the gas-phase dissociative electron attachment e⁻ + MoO2EtCl → Mo(O)EtCl⁻ (rearranged) + O
functional: B2GP-PLYP-D3(BJ)//ωB97X-D3(BJ)
remark: not checked against measurements
0 K thermochemical threshold energy: 4.34 eV

bare copper(111), reaction [C2H5S]* + HfCl4 → Cl* + [C2H5S]HfCl3 at a full inhibitor layer of ethanethiol (bound by EtSH → C2H5S* + ½ H2; 6.1 per nm²), 1.48 nm² supercell
functional: r2SCAN+rVV10
Hf–S distance between the reacting atoms in the transition state: 2.73 angstrom
Hf–Cl distance between the reacting atoms in the transition state: 3.09 angstrom
Cl–Cu distance between the reacting atoms in the transition state: 2.90 angstrom

gaseous SiCl4(py), py: pyridine
functional: PBE0-D3(BJ)
smallest Si-Cl interatomic distance, central atom to ligand: 2.021 angstrom
longest Si–Cl distance from central atom to ligand: 2.033 angstrom
R(Si-N), central atom-ligand: 3.351 angstrom
IAO charge on the central Si: 1.13 e
net Bader charge on the Si center: 2.96 e

diamond cubic Si in Fd-3m, interstitial Ir, charge 0, spin 1/2, about Cs symmetry, nucleus: Si with 4 Si at 2.33 to 2.53 Å and 1 Ir at 2.38 Å, 4.69 Å from the atom with the most spin
functional: r2SCAN on HSE06 geometries
remark: the isotropic part lacks core polarization
isotropic ²⁹Si hyperfine parameter A_iso: -23.5 MHz
²⁹Si anisotropic hyperfine parameter b (with A∥ = a + 2b): -15.1 MHz

near-interface dangling-bond defect on a Si atom bonded to three O atoms, in SiO2 on the polar (0001)/(000-1) surfaces of 4H-SiC, 4.6 Å into the amorphous SiO2 from interface 1, the Si face, (0001), of 4H-SiC against SiO2, total charge 0, reaction: Si• + HF → Si-F + H
functional: r2SCAN
remark: one path at one site in one model; the released atom ends up bonded, not free; an end point may not be fully relaxed; more than one step, with one saddle converged; not checked against measurements
reverse barrier: 4.14 eV

amorphous In-Ga-Zn oxide (In:Ga:Zn = 2:1:1), O atom (bonded to 3 In and 1 Ga at 1.97 to 2.17 Å), defect-free, quenched sample 2
functional: r2SCAN
remark: such values missed their lab check; a learned potential made the glass
¹⁷O NMR quadrupolar coupling parameter C_Q: 2.74 MHz
electric field gradient asymmetry parameter: 0.87

isolated neutral Ge–Rh atom pair, lowest-lying state found, unrestricted orbitals
functional: scalar-relativistic LDA
remark: unlike r2SCAN's
net number of unpaired electrons at 0.5 Å: 1
net number of unpaired electrons at 0.9 Å: 1
net number of unpaired electrons at 1 Å: 1

the gas-phase reaction BH2Et → BH2 + Et
functional: a collision-limit estimate on PBE0-D3(BJ)
remark: not checked against measurements
upper limit of log10 k∞ (k∞ in s⁻¹) at 200 °C: -27.2
upper limit of log10 k∞ (k∞ in s⁻¹) at 300 °C: -19.1
upper limit of log10 k∞ (k∞ in s⁻¹) at 400 °C: -13.5

corundum (aluminum oxide), Zn replacing Al, charge -1, atom: O with 3 Al at 1.81 to 1.92 Å and 1 Zn at 2.19 Å, 2.2 Å from the defect
functional: r2SCAN
ground-state Bader charge of O: -1.64 e
shift in the QTAIM atomic charge of O from its value in the defect-free crystal: 0.04 e

vacant N site close to the coherent, pseudomorphic Al0.25Ga0.75N/GaN(0001) interface, 4.2 Å into GaN from interface 1, Ga-face GaN (0001) / Al0.25Ga0.75N, 4-fold Ga coordination
functional: TASK
remark: one site in one model; a metastable level in HSE06; the same calculation in HSE06 missed its lab check
(+3/+2) charge transition level above the VBM of GaN: 0.06 eV

wurtzite AlN with Zn on 8.33% of the cation sites and O on 8.33% of the anion sites, stress-free, one quasi-random Al44Zn4N44O4 cell, uniform polarization reversal through the layered hexagonal structure
functional: r2SCAN+rVV10
remark: this method missed its lab check; real films switch at far lower fields
intrinsic Ec from the steepest slope of the path (forward): 31.1 MV/cm
ideal coercive field from the steepest point of the switching energy profile, backward: 29.9 MV/cm

(0001)-oriented GaN with OH (θ = 0.75) and H2O (θ = 0.25) on separate top Ga atoms, after Cl-for-OH substitution at an areal density of 2.9 × 10¹⁴ cm⁻², 1.05 nm² surface cell
functional: r2SCAN+rVV10
remark: the polar slab has an unscreened field; the starting surface has a lower form
HOMO level of the slab's upper half relative to vacuum: -6.95 eV
E_LUMO − E_vac for the upper half of the slab: -3.45 eV

gas-phase electron-impact dissociative ionization e + Fe(CO)3(N2) → Fe(CO)2(N2)⁺ + CO + 2e
functional: r2SCAN-D4//ωB97X-D3(BJ)
remark: not checked against measurements
0 K thermochemical threshold energy: 9.15 eV

the gas-phase dissociative electron attachment e⁻ + SeH(NCO) → SeH⁻ + NCO
functional: B2GP-PLYP-D3(BJ)//ωB97X-D3(BJ)
remark: not checked against measurements
0 K thermochemical threshold energy: 0.48 eV

InGaZnO4 (amorphous), one He atom
functional: transition-state theory on r2SCAN on r2SCAN+rVV10 geometries
remark: not checked against measurements; a learned potential made the glass; uncertain by an order of magnitude or more; a real film may be far more permeable; in some cells the energy may include a settling of the glass
log10 permeability in mol/(m s Pa) at 25 °C (dilute-gas limit, median of 5 cells): -41.9
log10 permeability in mol/(m s Pa) at 200 °C (dilute-gas limit, median of 5 cells): -31.4
log10 permeability in mol/(m s Pa) at 400 °C (dilute-gas limit, median of 5 cells): -26.1

Si(001) channel with Al-doped HfO2/SiO2 as gate dielectric, Al atom (bonded to 5 O at 1.80 to 2.06 Å; 1.7 Å into the amorphous HfO2 from the SiO2/HfO2 interface nearest the channel's upper face) in a stack
functional: HSE06 ΔSCF
remark: atoms' shifts narrowly missed their lab check; one small model of the interface
E_VBM(Si) − ECL(Al 2p), calibrated to one experimental line: 75.13 eV